Crystal & Space group & Theory & Formation energy from the elements [eV per atom] \\
\hline
orthorhombic As3Ga4P & Amm2, orthorhombic & DFT-PBE & -0.36 \\